Calculated properties

Compound & Symmetry & Case & Method & Calculated minimum direct band gap [eV] & experimental value \\
\hline
zinc-blende BAs & - & biaxially strained by +1% in the (001) plane & GFN1-xTB (tight binding) & 3.285 & unstrained BAs (F-43m): smallest direct gap = 4.12 eV (298 K, ellipsometry) \\
F2 Sn1 & P4_12_12, tetragonal & uniaxial [100] strain of -0.8% & DFT-HSE06 & 4.960 & - \\